{"compound": "alpha-Al2O3", "space_group": "R-3c", "system": "Ga on Al's site next to Y on Al's site, charge -1, spin 1/2, about C1 symmetry", "method": "HSE", "remark": "this charge is never the stable one", "total net spin on aluminum atoms [electrons]": 0.03, "total net spin on gallium atoms [electrons]": 0.41, "total net spin on oxygen atoms [electrons]": 0.49, "total net spin on yttrium atoms [electrons]": 0.07}
{"compound": "AlN (aluminum nitride)", "system": "point defect Ir(Al), defect charge 0, total spin 1, approximate point group C3v", "method": "DD-PBE0 on HSE06 geometries", "total net spin on aluminum atoms [electrons]": 0.15, "total net spin on iridium atoms [electrons]": 1.22, "total net spin on nitrogen atoms [electrons]": 0.63}